Crystal & Symmetry & Case & Method & Remark & Result \\
\hline
In$_{2}$SeS & - & neutral In vacancy (next to 1 In, 2 S and 1 Se) in a sheet, 32-atom cell & r2SCAN+D3(BJ)-ATM & - & calculated maximum bandgap in the neighbourhood of the Fermi energy 1.896 eV; calculated gap between the highest occupied and lowest unoccupied levels 0.000 eV \\
epsilon-Ti2N & P42/mnm & (110) surface, 6.9 Å film & BEEF-vdW & - & work function φ 3.71 eV \\
TaWMo$_{2}$C$_{4}$ & No. 156 & - & DFT-PBEsol & - & elastic stiffness c33 883.9 GPa; elastic stiffness c44 234.9 GPa; ν$_{VRH}$ 0.242; longitudinal acoustic velocity (polycrystalline average) 7.446 km/s; speed of sound (shear waves, polycrystal) 4.342 km/s; θ$_{D}$ from elastic constants 655.8 K \\
Hg$_{2}$InSe(110) slab & No. 12 & 7.8 Å film & PBEsol+D3(BJ) & - & electron affinity χ 4.07 eV \\
CsSnFBr$_{2}$(010) slab & No. 11 & 6.6 Å film & vdW-DF3-opt1 & doubtful: the cells may differ in a second way, such as a distortion that only some of them made, so their differences needn't come from the stated change & ionization potential 5.94 eV \\
K2HSBr & P21/m & (010) surface, 12.0 Å film & HSE12s & - & ionization potential 5.59 eV \\
Ti$_{2}$V$_{3}$Cu & No. 166 & - & PET-OMAD-S (machine-learned potential) & - & average volume per atom 13.9 A^3/atom \\
Ca$_{2}$C$_{2}$At & No. 15 & - & DFT-PBEsol & - & formation energy per atom -0.52 eV/atom \\
Ca$_{2}$RhF$_{8}$(001) slab & No. 12 & 12.7 Å film & vdW-DF2 & - & magnetic moment per atom 0.09 μB/atom \\
TaWS$_{3}$Te & No. 8 & - & optB88-vdW & - & average volume per atom 21.2 A^3/atom \\
Y$_{2}$CuS$_{2}$Te$_{2}$O$_{14}$ & No. 2 & - & DFT-PBEsol & - & calculated band gap 0.71 eV \\
NaCuF3 & Pnma & (001) surface, 5.4 Å film & DFT-r2SCAN & - & ionization potential 6.55 eV \\